Simulation summary

| crystal | symmetry | case | method | remark | work function [eV] |
|---|---|---|---|---|---|
| (110)-oriented IrRh4 surface | I4/m | slab thickness = 12.7 Å | r²SCAN+D3(BJ)-ATM | - | 4.57 |
| (10-10)-oriented HfMn2 surface | P6_3/mmc | slab thickness = 4.2 Å | r²SCAN | doubtful: the cell isn't fully relaxed | 3.90 |
| HfBiTe | R-3m | nanosheet, layer count 2 | optB88-vdW | - | 4.86 |
| Mn2Fe2Co | R-3m | (0001) surface, 9.9 Å film | r²SCAN | - | 5.32 |